DFT results

Formula & Symmetry & System & Method & Remark & Result \\
\hline
simple hexagonal elemental tin & - & - & r2SCAN & - & density of states within about 0.2 eV of the Fermi level 0.456 states/eV per atom; mean Fermi velocity 15.02 10⁵ m/s \\
Zr3In2Ga & P4/mmm & -2.25% uniaxial strain along [100], other dimensions held & HSE06 & - & density of states within about 0.2 eV of the Fermi level 0.542 states/eV per atom; energy relative to the unstrained cell 7.129 meV/atom; uniaxial stress, positive in tension -5.015 GPa \\
BaPt3Cu2 & P6/mmm & -2.4% uniaxial strain along [0001] & PBEsol & - & density of states within about 0.2 eV of the Fermi level 0.575 states/eV per atom; energy relative to the unstrained cell 6.569 meV/atom; uniaxial stress, positive in tension -4.282 GPa \\
beta-dimolybdenum nitride & - & +2.4% uniaxial strain along [110], other dimensions held & PBEsol & - & density of states within about 0.2 eV of the Fermi level 0.696 states/eV per atom; energy relative to the unstrained cell 10.92 meV/atom; uniaxial stress, positive in tension 12.31 GPa \\
Pd2CuSn & P4/mmm & at 4 GPa & optB88-vdW & - & density of states within about 0.2 eV of the Fermi level 0.414 states/eV per atom; mean Fermi velocity 6.723 10⁵ m/s \\
La2Pd4Al3Si & P-4m2 & +1.6% biaxial strain in the (100) plane & PBEsol & doubtful & density of states within about 0.2 eV of the Fermi level 0.646 states/eV per atom \\
AlW4Mo5 & P4/mmm & - & LAK & doubtful & density of states within about 0.2 eV of the Fermi level 0.675 states/eV per atom \\
epsilon-dititanium nitride & P42/mnm & +4.5% shear strain between [110] and [001] & r2SCAN & - & density of states within about 0.2 eV of the Fermi level 0.456 states/eV per atom; energy relative to the unstrained cell 11.94 meV/atom; shear stress 6.900 GPa \\
Rh5TlAl4 & P4/mmm & +2.4% shear strain between [100] and [001] & r2SCAN & - & density of states within about 0.2 eV of the Fermi level 0.254 states/eV per atom; energy relative to the unstrained cell 1.064 meV/atom; shear stress 1.003 GPa \\
ditantalum silicide & I4/mcm & - & r2SCAN & - & density of states within about 0.2 eV of the Fermi level 0.499 states/eV per atom \\
Ni2SnSb & P-6m2 & +1.5% biaxial strain in the (11-20) plane & PBEsol & - & density of states within about 0.2 eV of the Fermi level 0.506 states/eV per atom; mean Fermi velocity 6.363 10⁵ m/s; energy relative to the unstrained cell 4.224 meV/atom; mean in-plane stress, positive in tension 2.590 GPa \\
Ca2Pt6Si & C2/m & - & optB88-vdW & - & density of states within about 0.2 eV of the Fermi level 0.345 states/eV per atom \\
MoAu4Ni3 & I4/mmm & at 6 GPa & vdW-DF2 & - & density of states within about 0.2 eV of the Fermi level 1.322 states/eV per atom; largest spin moment on one atom 0.024 μB \\
TaTiNb5Pd & Immm & -2.4% uniaxial strain along [100] & BEEF-vdW & - & density of states within about 0.2 eV of the Fermi level 1.339 states/eV per atom; energy relative to the unstrained cell 3.821 meV/atom; uniaxial stress, positive in tension -2.937 GPa \\
SrAgAs & I41md & - & rSCAN & - & density of states within about 0.2 eV of the Fermi level 0.071 states/eV per atom \\
FeAg2CuO4 & P2/m & - & PBEsol & - & density of states within about 0.2 eV of the Fermi level 0.488 states/eV per atom; spin polarisation near the Fermi level -52.58 %; largest spin moment on one atom 1.471 μB \\
SrCaAu2Pb2 & P-3m1 & - & LDA & - & density of states within about 0.2 eV of the Fermi level 0.316 states/eV per atom \\
Y4N3 & R-3m & at 16 GPa & WC & doubtful: the average over energy may be far from the value at the Fermi level itself, and can even change the other way & density of states within about 0.2 eV of the Fermi level 0.217 states/eV per atom \\
Y2ZnSi & P4/mmm & - & PBEsol & doubtful & density of states within about 0.2 eV of the Fermi level 0.468 states/eV per atom \\
Au5AgSb & P4/mmm & -3% biaxial strain in the (100) plane & r2SCAN & - & density of states within about 0.2 eV of the Fermi level 0.359 states/eV per atom; energy relative to the unstrained cell 8.653 meV/atom; mean in-plane stress, positive in tension -2.646 GPa \\
Ag6HgGa & P4/mmm & - & HISS & - & density of states within about 0.2 eV of the Fermi level 0.276 states/eV per atom \\
CrMnPt6 & P4/mmm & +2% biaxial strain in the (110) plane & PBEsol & - & density of states within about 0.2 eV of the Fermi level 1.166 states/eV per atom; spin polarisation near the Fermi level 49.52 %; largest spin moment on one atom 3.756 μB; mean in-plane stress, positive in tension 8.432 GPa \\
IrPd2 & I4/mmm & at 12 GPa & vdW-DF & - & density of states within about 0.2 eV of the Fermi level 1.690 states/eV per atom; mean Fermi velocity 3.349 10⁵ m/s \\
PtCu & C2 & - & WC & - & density of states within about 0.2 eV of the Fermi level 0.679 states/eV per atom \\
FeRhPtAu5 & Pmm2 & - & SOGGA & - & density of states within about 0.2 eV of the Fermi level 0.660 states/eV per atom; spin polarisation near the Fermi level -40.20 %; largest spin moment on one atom 3.159 μB \\
Zr4C2PSe & P-6m2 & - & r²SCAN+rVV10 & - & density of states within about 0.2 eV of the Fermi level 0.357 states/eV per atom \\
Y3Pd2Cd & P4/mmm & - & SG4 & - & density of states within about 0.2 eV of the Fermi level 0.653 states/eV per atom \\
GdCuSi & P63/mmc & -4.5% biaxial strain in the (10-10) plane, other dimensions held & PBEsol & - & density of states within about 0.2 eV of the Fermi level 0.341 states/eV per atom; spin polarisation near the Fermi level 47.78 %; largest spin moment on one atom 6.815 μB; energy relative to the unstrained cell 61.37 meV/atom; mean in-plane stress, positive in tension -12.89 GPa \\
Cr3Si-type V3Ni & - & - & PBEsol & - & density of states within about 0.2 eV of the Fermi level 1.474 states/eV per atom \\
Au3Cu3Sn2 & Pmmm & - & r2SCAN & - & density of states within about 0.2 eV of the Fermi level 0.332 states/eV per atom \\
K2LiCuPbO4 & Cm & - & LDA & - & density of states within about 0.2 eV of the Fermi level 0.321 states/eV per atom \\
ZrPt5Ag2 & I4/mmm & on the lattice of ZrPt5Cu2 & LDA & - & density of states within about 0.2 eV of the Fermi level 0.504 states/eV per atom \\